Task: estimate the DFT-LDA result for Pt2O (P-3m1, trigonal) (remark: doubtful).
Answer: density of states N(E) averaged over approximately EF ± 0.2 eV 0.277 states/eV per atom